GGA-PBEsol run on MgMoIr2 (P4/mmm, tetragonal), platinum dopant on an iridium site, 1 out of 16 finished: substitutional energy = -0.61 eV
HSE run on Cs2PoI6 (Fm-3m, cubic), (111) slab, 20.3 Å thick finished: electron affinity (EA) = 3.91 eV
SCAN run on CdSn5Te2S4 (C2/m, monoclinic) (remark: doubtful: it includes the strain energy of another functional's geometry) finished: formation energy per atom = -0.31 eV/atom
GGA-PBEsol run on tin disulfide, 2D sheet finished: electron affinity (EA) = 5.23 eV
r²SCAN run on ScRuCo2C (P4/mmm) finished: polycrystalline transverse sound velocity = 3.676 km s⁻¹, Debye temperature Θ_D from the average sound velocity = 534.2 K
GGA-PBEsol run on diniobium carbide (Pnma, orthorhombic), (010) slab, 4.6 Å thick finished: work function Φ = 3.67 eV
HSE run on Cu3BiS4 (Pmn2_1, orthorhombic), (010) slab, 13.0 Å thick finished: work function Φ = 5.13 eV
r²SCAN run on In6AlAs6Sb (Cm, monoclinic), tin dopant on an arsenic site (site 2 of 6), 1 out of 18 finished: substitutional energy = 1.56 eV
r²SCAN run on Ru3PtGa4 (R-3m), neutral Pt vacancy, 32-atom cell finished: mean outward NN displacement Δr around the defect = -0.029 Å, greatest distance moved by any host atom = 0.068 Å
LDA run on Rb2NaTlF6 (Fm-3m, cubic) finished: calculated maximum gap around the Fermi energy = 3.608 eV, calculated energy gap between occupied and unoccupied states = 3.608 eV
PBEsol+SOC run on SrTlSCl (R3m, rhombohedral), nitrogen dopant on a sulfur site, 1 out of 7 (remark: doubtful: differences from other cells or methods may come from unequal k-meshes, smearings or other settings) finished: largest on-site spin moment = 0.493 Bohr magnetons
vdW-DF2 run on Au3Sn3Bi2Sb (P1, triclinic) finished: average DOS within approximately ±0.4 eV of the Fermi level = 0.479 states/eV per atom
TASK run on PoGa2Se4 (I4/m, tetragonal), (101) slab, 9.7 Å thick finished: calculated VBM–CBM gap = 1.93 eV
GGA-PBEsol run on Ni2CuAl (Pmmm) finished: average DOS within approximately ±0.2 eV of the Fermi level = 0.351 states/eV per atom, mean Fermi velocity ⟨v_F⟩ = 5.713 10⁵ m/s, arithmetic mean of the Voigt and Reuss shear moduli = 73.57 GPa, E_VRH = 194.8 GPa, Poisson's ratio from the Hill-averaged bulk and shear moduli = 0.324, v_L (polycrystal) = 6.061 km s⁻¹
r2SCAN+SOC run on HfZrMo (I4mm, tetragonal), (100) slab, 6.7 Å thick (remark: doubtful: the cells may differ in a second way, such as a distortion that only some of them made, so their differences needn't come from the stated change) finished: work function Φ = 3.44 eV
PET-OMat-S (machine-learned potential) run on Hf3Mn2Ag (P4/mmm) finished: lowest zone-centre optic mode frequency (negative when imaginary) = 52.12 cm-1
r²SCAN run on Pt5Cu7 (C2/m, monoclinic), (010) slab, 8.1 Å thick finished: average DOS within approximately ±0.2 eV of the Fermi level = 0.610 states/eV per atom
GGA-PBEsol run on LaY2Pd9 (P4/mmm), neutral N interstitial, 24-atom cell finished: average DOS within approximately ±0.4 eV of the Fermi level = 0.256 states/eV per atom
OFR2 run on Mg3In (P6_3/mmc, hexagonal), neutral antisite magnesium on the indium sublattice, supercell of 24 atoms finished: average DOS within approximately ±0.4 eV of the Fermi level = 0.419 states/eV per atom
rVV10 run on AlGaS2I2 (Pc) finished: volume = 29.6 Å³/atom
HSE run on KNa4CuO2Se (P4/mmm), Sb substituting for Se, 1 in 4 finished: calculated maximum gap around the Fermi energy = 1.430 eV, calculated energy gap between occupied and unoccupied states = 0.000 eV, net spin magnetization integrated over the cell = 1 Bohr magnetons, largest on-site spin moment = 0.493 Bohr magnetons
PET-OMAD-S (machine-learned potential) run on Ti3RhPt2 (P4/mmm, tetragonal), (101) slab, 10.9 Å thick finished: specific surface energy = 2.28 J m-2
SevenNet-l3i5 (machine-learned potential) run on Ni2CuAl3 (P4/mmm, tetragonal), (110) slab, 6.1 Å thick finished: specific surface energy = 1.45 J m-2
PET-OMat-S (machine-learned potential) run on Hf2Se3 (C2/c), (010) surface, 16.7 Å film finished: specific surface energy = 0.52 J m-2